DFT results

- amorphous HfO₂ surface with an OH density of 6.7 nm⁻², diethylzinc adsorbed on a full inhibitor layer of butanethiol (bound by BuSH + OH* → C4H9S* + H2O; 3.3 per nm²), lateral cell area 1.19 nm², under 10 Pa of gas: transition-state theory on ωB97M-V//r²SCAN+rVV10 (remark: not checked against measurements; one patch of a glass that a learned potential made; with estimated vibrations) log10 of the equilibrium fractional coverage by the intact molecule, ignoring reactions (250 °C) -6.6
- TiN(111), with a full layer of O in the places of the next N, and H on one O in three, carrying the product of O-H* + RuCpEt(CO)2 → O-RuEt(CO)2* + CpH, H2 adsorbed, 0.93 nm² cell, gas at 10 Pa: transition-state theory on optB88-vdW//r²SCAN+rVV10 (remark: not checked against measurements; the precursor's own reaction is doubtful) log10 of the equilibrium fractional coverage by the intact molecule, ignoring reactions (250 °C) -7.4